Computed values

According to r2SCAN, GaIn4P2As3 (Imm2) has a volume of 26.2 Å³/atom.

According to r2SCAN, the Ni-Sn compound Ni8Sn (I4/mmm) has a density of states within about 0.2 eV of the Fermi level of 1.099 states/eV per atom, a spin polarisation near the Fermi level of -63.48 % and a largest spin moment on one atom of 0.639 μB.

According to optB86b-vdW, In2Si2O7 (C2/m) (+2% uniaxial strain along [001], other dimensions held) has an energy relative to the unstrained cell of 3.009 meV/atom and a uniaxial stress, positive in tension of 4.370 GPa.

At the r2SCAN level, BaSrPtGe (R3m) shows a density of states within about 0.2 eV of the Fermi level of 0.625 states/eV per atom, a mean Fermi velocity of 3.173 10⁵ m/s, a Drude plasma energy (mean over directions) of 2.464 eV, a Drude plasma energy (in the basal plane) of 2.989 eV, a resistivity times mean free path, ρλ (mean over directions) of 42.16 10⁻¹⁶ Ω m² and a resistivity times mean free path, ρλ (in the basal plane) of 29.59 10⁻¹⁶ Ω m².